Calculated properties

## PtPd₂In intermetallic (P4/mmm, tetragonal), In_Pt⁰, supercell of 32 atoms
r2SCAN meta-GGA results
mean outward shift of the defect site's first shell of neighbours: 0.018 Å
largest shift of a host atom: 0.126 Å

## Pb2 Se1 Sn1 Te2 (P1, triclinic), Sn_Te⁰ (site 1 of 4), supercell of 24 atoms
DFT (PBEsol) results
mean outward shift of the defect site's first shell of neighbours: -0.098 Å
largest shift of a host atom: 0.203 Å

## molybdenum dioxydichloride (MoO₂Cl₂) (Cc, monoclinic), Vac_Cl⁰ (site 2 of 2), supercell of 30 atoms
r2SCAN+rVV10 results
mean outward shift of the defect site's first shell of neighbours: 0.289 Å
largest shift of a host atom: 0.589 Å

## lanthanum platinum gallium silicide La₂Pt₃GaSi₄ (P4̄m2, tetragonal), Vac_Si⁰ (site 2 of 3), supercell of 30 atoms
r2SCAN meta-GGA results
mean outward shift of the defect site's first shell of neighbours: 0.021 Å
largest shift of a host atom: 0.050 Å

## C15 LuRh2 (Fd-3m), neutral Lu-on-Rh antisite, 24-atom cell
r2SCAN meta-GGA results
mean outward shift of the defect site's first shell of neighbours: 0.017 Å
largest shift of a host atom: 0.111 Å

## Zr₄ZnGa intermetallic (I422, tetragonal), Ga_Zr⁰, supercell of 24 atoms
r2SCAN meta-GGA results
mean outward shift of the defect site's first shell of neighbours: -0.005 Å
largest shift of a host atom: 0.057 Å

## calcium lanthanum aluminum silicide CaLaAl₂Si₂ (P3̄m1, trigonal), Vac_Ca⁰, supercell of 24 atoms
r2SCAN meta-GGA results
mean outward shift of the defect site's first shell of neighbours: -0.001 Å
largest shift of a host atom: 0.059 Å

## Pb5 S5 Sn1 Te1 (Cm, monoclinic), Vac_Pb⁰ (site 1 of 5), supercell of 36 atoms
r2SCAN+rVV10 results
mean outward shift of the defect site's first shell of neighbours: 0.272 Å
largest shift of a host atom: 1.163 Å